DFT results

low-cristobalite SiO2(101) with 4.9 F per nm², ligand transfer F* + SnCl4 → Cl* + SnFCl3, which hands Cl to a top Si atom (originally bonded to 3 O and 1 F), cell area 1.63 nm² by RPBE//r2SCAN+rVV10 (remark: r2SCAN+rVV10 missed its lab check on barriers) -> activation barrier relative to the adsorbed state 2.02 eV, apparent activation barrier relative to the separated reactants 2.26 eV, Ea,rev (from the adsorbed products) 1.16 eV, effective barrier including desorption, defined as the largest rise from any state to a later state 2.26 eV
Ge(100)-(2×1):Br with one Br per dimer atom, etch step (*Ge)GeBr3 → *GeBr + GeBr2(g) (GeBr2 leaving; once the site has reacted with 2 Br2), in-plane cell area of 1.28 nm² by rev-vdW-DF2//r2SCAN+rVV10 (remark: r2SCAN+rVV10 missed its lab check on barriers; a state is metallic, and so sensitive to the k-mesh; includes the strain of a crowded layer; other bonds change too; the group first parts from its back bond; the path was followed in a higher electronic state) -> barrier from an intermediate, ΔEa 0.57 eV
Si(001)-(2×1):H, reaction Si(SiH3)4(g) + H* → Si(SiH3)3* + SiH4(g) (exchange with a surface group; the two bonds swap partners) at a surface Si atom, simulation cell of area 2.36 nm² by HSE06-D3(BJ)//r2SCAN+rVV10 (remark: not checked against measurements) -> energy barrier relative to the adsorbed reactants 2.56 eV, transition state energy ETS referenced to the non-interacting reactants 1.78 eV, Ea,rev (from adsorbed products) 2.68 eV, overall barrier for reaction and desorption, taken as the largest uphill energy difference from any earlier to any later state 2.56 eV